First-principles data

When a neutral Tl vacancy (9-fold site) in Tl3FeCl5 (Fmmm) (36-atom cell) is calculated with LDA, the total spin moment m_s of the cell is 17 μB and the maximum spin magnetic moment on a single atom is 3.430 μB.

When a neutral Li interstitial in BaAg2IrF8 (P2/m) (36-atom cell) is calculated with HSEsol, the total spin moment m_s of the cell is 2 μB and the maximum spin magnetic moment on a single atom is 0.608 μB.

When Zn at the Al position in NaAlF4 (sodium aluminum tetrafluoride) (P2_1/m) (1 in 4) is calculated with PBEsol, the total spin moment m_s of the cell is 1 μB and the maximum spin magnetic moment on a single atom is 0.212 μB.

We ran r2SCAN on a neutral N vacancy (site 8 of 8) in ZnN6 (C2) (42-atom cell) and found that its total spin moment m_s of the cell is 1 μB and its maximum spin magnetic moment on a single atom is 0.197 μB.

When Lu at the Ba position in BaCa2ZnSe4 (Cmcm) (25% Lu) is calculated with LDA+U (remark: doubtful), the total spin moment m_s of the cell is 0.002 μB and the maximum spin magnetic moment on a single atom is 0.000 μB.

When Sn substituting for Ta in CuTa2O6 (Immm) (1 in 8) is calculated with PBEsol (remark: doubtful: the moment doesn't fit the electron count, so bands are partly filled on this k-mesh), the total spin moment m_s of the cell is 2.778 μB and the maximum spin magnetic moment on a single atom is 0.515 μB.

When Sb substituting for Si in Sr3Fe3Si2NbO14 (P321) (1 in 6) is calculated with r2SCAN (remark: not the ground state), the total spin moment m_s of the cell is 44 μB and the maximum spin magnetic moment on a single atom is 3.871 μB.

When Au at the W position in WO3 (tungstia) (P-42_1m) (25% Au) is calculated with PBEsol (remark: doubtful: the moment doesn't fit the electron count, so bands are partly filled on this k-mesh), the total spin moment m_s of the cell is 0.675 μB and the maximum spin magnetic moment on a single atom is 0.199 μB.